formula, symmetry, functional, atomic volume [Å³ per atom]
LiScAuAl, F-43m, r²SCAN, 16.4